Computed values

plumbous fluoride in Fm-3m / PBE / computed energy gap 4.42 eV; vs expt.: band gap 5.0 eV (cubic)
farringtonite (magnesium orthophosphate) / r2SCANh / computed energy gap 6.89 eV
GaInO3 II, on the r2SCAN structure / evGW0 / computed energy gap 3.85 eV; vs expt.: GaInO3 (β-Ga2O3 type, C2/m): band gap 3.3 eV (approximate)
c-elemental silicon, on the r2SCAN structure / G0W0 from PBE / computed energy gap 1.20 eV; vs expt.: band gap 1.1 eV (crystalline)
cubic rubidium hexabromostannate(IV), on the r2SCAN+rVV10 structure / CAM-B3LYP / computed energy gap 4.90 eV
GaGd4SbS9 in Aea2 / HSE06 / computed energy gap 3.13 eV; vs expt.: band gap 2.41 eV (orthorhombic)
filled skutterudite Fe4CeP12, on the r2SCAN structure / HSE06 / computed energy gap 1.15 eV; vs expt.: optical gap 0.23 eV (filled skutterudite, optical)
rubidium chlorate in R3m / revPBE+D3 / computed energy gap 5.24 eV